When KTh2(PO4)3 [C2/c] is calculated with r²SCAN, the me* is 29.00 m₀. When Ta₃P₆TeO₂₄ [R3] is calculated with r²SCAN, the me* is 4.90 m₀. We ran r2SCAN+rVV10 on C2H6O6Sr [P212121] and found that its me* is 7.10 m₀. We ran r2SCAN+U on Ca2BiMnO6 [C2/m] and found that its me* is 1.10 m₀. We ran r²SCAN on 2H-silver indium oxide [P6₃/mmc] and found that its me* is 0.33 m₀. We ran r2SCAN+rVV10 on C₁₂S₂Cl₁₀ [C2/c] and found that its me* is 1.90 m₀. When Ba₄Se₃S [Pmmm] is calculated with r2SCAN+rVV10, the me* is 0.43 m₀. When Cs₃Zr₂P₅S₁₈ [Cc] is calculated with r2SCAN+rVV10, the me* is 2.50 m₀. When C₂₀H₁₃ClS [P1̄] is calculated with r2SCAN+rVV10, the me* is 2.90 m₀. We ran r²SCAN on Cs₄Be₃O₅ [C2/c] and found that its me* is 0.45 m₀. We ran r2SCAN+rVV10 on LuPoBr [Pmmn] and found that its me* is 0.70 m₀. We ran r2SCAN+rVV10 on C9H10Br2O [P-1] and found that its me* is 1.50 m₀. We ran r²SCAN on CuAlGeSe4 [I-4] and found that its me* is 0.40 m₀. We ran r2SCAN+rVV10 on Fr₂AuSbCl₆ [Fm3̄m] and found that its me* is 0.28 m₀. When Ba₃CaU₂O₉ [P3̄m1] is calculated with r2SCAN+U, the me* is 4.00 m₀. We ran r²SCAN on CaIn₂As₂O₇ [R32] and found that its me* is 1.00 m₀.